bare rutile TiO2(110), ordered monolayer of the carboxylic acid C13H23F3O2 (R-COOH → RCOO* + H*, R = 12,12,12-trifluorododecyl, H* on a surface anion), 3.92 molecules per square nanometre, with 3 in the computational cell / optB88-vdW on rev-vdW-DF2 geometries (remark: not checked against measurements; sensitive to the slab's thickness; not every molecule is bonded to the surface; protons moved, so the layer isn't quite the equation's product) / SAM formation energy per molecule vs the unfunctionalized surface and gas-phase precursor (negative if exothermic): -2.91 eV
bare rutile SnO2(110), ordered monolayer of the phosphonic acid C4H11O3P (R-PO(OH)2 → RPO3H* + H*, R = butyl, H* on a surface anion), 4.66 molecules per square nanometre, with 2 in the computational cell / r2SCAN+rVV10 on rev-vdW-DF2 geometries (remark: not checked against measurements; sensitive to the slab's thickness; not every molecule is bonded to the surface; protons moved, so the layer isn't quite the equation's product) / SAM formation energy per molecule vs the unfunctionalized surface and gas-phase precursor (negative if exothermic): -3.15 eV
adsorbate-free wurtzite-structure ZnO(10-10), ordered monolayer of the phosphonic acid C6H2F5O3P (R-PO(OH)2 → RPO3H* + H*, R = pentafluorophenyl, H* on a surface anion), 2.39 molecules per square nanometre, with 2 in the computational cell / r2SCAN+rVV10 on rev-vdW-DF2 geometries (remark: not checked against measurements; protons moved, so the layer isn't quite the equation's product) / SAM formation energy per molecule vs the unfunctionalized surface and gas-phase precursor (negative if exothermic): -3.91 eV
bare hexagonal La2O3(0001), ordered monolayer of the sulfonic acid C8H18O3S (R-SO3H → RSO3* + H*, R = octyl, H* on a surface anion), 4.99 molecules per square nanometre, with 2 in the computational cell / r2SCAN+rVV10 on rev-vdW-DF2 geometries (remark: not checked against measurements; includes a rearrangement of the surface) / SAM formation energy per molecule vs the unfunctionalized surface and gas-phase precursor (negative if exothermic): -2.81 eV
bare m-ZrO2(-111) surface, ordered monolayer of the thiol C11H25NS (R-SH → RS* + H*, R = 11-aminoundecyl, H* on a surface anion), 2.25 molecules per square nanometre, with 1 in the computational cell / r2SCAN+rVV10 on rev-vdW-DF2 geometries (remark: not checked against measurements) / SAM formation energy per molecule vs the unfunctionalized surface and gas-phase precursor (negative if exothermic): -2.61 eV
bare Al(111) surface, ordered monolayer of the carboxylic acid C7H6O2 (R-COOH → RCOO* + ½ H2, R = phenyl), 3.63 molecules per square nanometre, with 1 in the computational cell / BEEF-vdW on rev-vdW-DF2 geometries (remark: not checked against measurements; a thicker slab binds a little more weakly) / SAM formation energy per molecule vs the unfunctionalized surface and gas-phase precursor (negative if exothermic): -1.95 eV
bare Rh(111) surface, ordered monolayer of the carboxylic acid C3H6O2 (R-COOH → RCOO* + ½ H2, R = ethyl), 5.36 molecules per square nanometre, with 1 in the computational cell / BEEF-vdW on rev-vdW-DF2 geometries (remark: not checked against measurements) / SAM formation energy per molecule vs the unfunctionalized surface and gas-phase precursor (negative if exothermic): -0.58 eV / work function Φ of the uncoated substrate: 5.36 eV
hydroxylated α-Al2O3(0001) (15.3 bridging OH/nm²), ordered monolayer of the aminosilane C15H36N2Si (O-H* + R-SiMe2(NMe2) → O-SiMe2R* + HNMe2, R = 11-aminoundecyl), 2.04 molecules per square nanometre, with 2 in the computational cell / rev-vdW-DF2 (remark: not checked against measurements) / SAM formation energy per molecule vs the unfunctionalized surface and gas-phase precursor (negative if exothermic): -1.09 eV / ΔE_rxn per unit area (vs uncoated surface + gas, negative if exothermic): -2.2 eV/nm²